First-principles data

film of B2 VTc (100) on cubic platinum diphosphide (100) by r2SCAN+rVV10 (remark: this method failed a lab check: work of separation) => W_sep 4.34 J/m²
hexagonal aluminum nitride (0001)A on rhombohedral RbSmO2 (0001) by r2SCAN+rVV10 with HSE06 band edges (remark: 4f levels left out) => hole barrier from the film into the substrate -2.26 eV, electron barrier from the substrate into the film -1.50 eV
film of cubic zirconium carbide (100) on antiperovskite Sr3BiN (100) by r2SCAN+rVV10 => minimum atom–atom distance between film and substrate 2.05 Å, interface dipole barrier 1.98 eV
WSi-ended W5Si3-structured pentatungsten trisilicide (110) with a tungsten (110) overlayer by r2SCAN+rVV10 => W_sep 5.18 J/m², work of adhesion (lesser of the work of separation and twice the metal surface energy) 5.18 J/m², θ_c 71 degrees, interfacial distance 2.03 Å
film of C49 zirconium disilicide (010) on scheelite-type CaZnF4 (001) by r2SCAN+rVV10 (remark: this method failed a lab check: work of separation) => W_sep 1.09 J/m²
film of hexagonal InGaO3 (10-12) on cubic rubidium bromide (100) by r2SCAN+rVV10 => W_sep 0.39 J/m², minimum atom–atom distance between film and substrate 2.72 Å, interface dipole barrier 0.98 eV
film of orthorhombic AgCu2PS4 (010) on orthorhombic Y3TaO7 (110) by r2SCAN+rVV10 => W_sep 0.95 J/m², minimum atom–atom distance between film and substrate 1.99 Å, interface dipole barrier 1.22 eV
Ag(001) on AlN(11−20) (wurtzite structure) by r2SCAN+rVV10 (remark: this method failed its lab check) => W_sep 1.24 J/m², work of adhesion (lesser of the work of separation and twice the metal surface energy) 1.24 J/m², θ_c 93 degrees
monolayer GaSe on VN(100) by r2SCAN+rVV10 => unrelaxed work of adhesion 0.374 J/m², interlayer distance 3.275 Å, contact work function 3.809 eV, vacuum level shift on adding the 2D layer 0.134 eV
film of zinc-blende aluminum antimonide (110) on orthorhombic LaOS (201) by r2SCAN+rVV10 => W_sep 1.03 J/m², minimum atom–atom distance between film and substrate 1.76 Å, interface dipole barrier 1.57 eV
Ir(111) on InTaO4(010) (wolframite structure) by r2SCAN+rVV10 with HSE06 band edges => Schottky barrier Φ_n 1.99 eV
film of tetragonal Ag2BaGeS4 (001) on cubic barium telluride (100) by r2SCAN+rVV10 => W_sep 0.57 J/m², minimum atom–atom distance between film and substrate 3.07 Å, interface dipole barrier 1.05 eV
film of cubic aluminum arsenide (110) on cubic titanium nickel tin (110) by r2SCAN+rVV10 => W_sep 2.62 J/m², minimum atom–atom distance between film and substrate 2.33 Å, interface dipole barrier 0.10 eV
cadmium sulfide (0001) contacted by titanium diantimonide by r2SCAN with HSE06 band edges (remark: this method failed its lab check) => Schottky barrier Φ_n -0.05 eV, Schottky barrier Φ_p 2.21 eV
a-ErYO3 on top of 4H-SiC by dielectric-dependent PBE0 (remark: a learned potential made the glass; 4f levels left out) => computed insulator band gap 5.421 eV
film of CsCl-type NdCd (100) on orthorhombic strontium pyroniobate (010) by r2SCAN+rVV10 => minimum atom–atom distance between film and substrate 2.22 Å, interface dipole barrier -0.66 eV
a-B0.7Ge0.3O1.65 on top of gallium nitride by r2SCAN with hybrid band edges (remark: a learned potential made the glass; this method failed a lab check: barrier for electrons) => electron injection barrier 2.947 eV
film of tetragonal germanium dioxide (100) on cubic Hg3S2Cl2 (100) by r2SCAN+rVV10 => W_sep 0.44 J/m², minimum atom–atom distance between film and substrate 2.43 Å, interface dipole barrier 0.71 eV
cubic lead telluride (100) on monoclinic alumina (100) by r2SCAN+rVV10 with HSE06 band edges => hole barrier from the film into the substrate 3.25 eV
orthorhombic antiperovskite Sr3SiO (010) on tetragonal tribarium silicate (001) by r2SCAN+rVV10 with HSE06 band edges => hole barrier from the film into the substrate 3.52 eV, electron barrier from the substrate into the film -0.74 eV
a-Al2O3 covered by crystalline Nb3W, with 4.5 interfacial O atoms per nm² by r²SCAN (remark: a learned potential made the glass) => vacuum work function of the electrode cleaved from the insulator 4.750 eV, unrelaxed W_sep 2.213 J/m²
cadmium selenide (0001) contacted by titanium monosilicide by r2SCAN with HSE06 band edges (remark: this method failed a lab check: a barrier's change between two contacts on one III–V crystal; this method failed a lab check: a barrier's change between two nitrides or other such compounds on Si or Ge) => Schottky barrier Φ_n -0.33 eV, Schottky barrier Φ_p 1.75 eV
amorphous Sr0.6La0.4O0.87N0.22 on GaN by dielectric-dependent PBE0 (remark: a learned potential made the glass) => computed insulator band gap 2.432 eV
Cmcm Al2TiO5(010) on R-3m SrZrN2(10-14) by r2SCAN+rVV10 => W_sep 1.42 J/m², minimum atom–atom distance between film and substrate 1.90 Å, interface dipole barrier 2.71 eV